[DFT-r2SCAN] HfO2 with a Hf3Ni metal gate (remark: a learned potential made the glass): vacuum work function of the separated metal slab = 3.62 eV, work of separation W_sep without relaxation = 3.78 J/m²
[DFT-r2SCAN] Mg3Ru on amorphous HfO2 (remark: a learned potential made the glass): vacuum work function of the separated metal slab = 3.35 eV
[DFT-r2SCAN] IrW on amorphous ZrO2 (remark: a learned potential made the glass): vacuum work function of the separated metal slab = 4.53 eV, work of separation W_sep without relaxation = 3.08 J/m²
[DFT-r2SCAN] CdNi on amorphous HfSiO4 (remark: a learned potential made the glass): vacuum work function of the separated metal slab = 3.90 eV, work of separation W_sep without relaxation = 0.409 J/m²
[DFT-r2SCAN] V3Hf on amorphous HfO2 (remark: a learned potential made the glass): vacuum work function of the separated metal slab = 3.68 eV, work of separation W_sep without relaxation = 3.90 J/m²
[DFT-r2SCAN] ZrO2 with a CoSi metal gate (remark: a learned potential made the glass): vacuum work function of the separated metal slab = 4.57 eV, work of separation W_sep without relaxation = 1.49 J/m²
[DFT-r2SCAN] Mo3Pt on amorphous ZrO2 (remark: a learned potential made the glass): vacuum work function of the separated metal slab = 4.17 eV, work of separation W_sep without relaxation = 2.71 J/m²
[DFT-r2SCAN] AuBa on amorphous HfO2 (remark: a learned potential made the glass): vacuum work function of the separated metal slab = 2.32 eV, work of separation W_sep without relaxation = 2.06 J/m²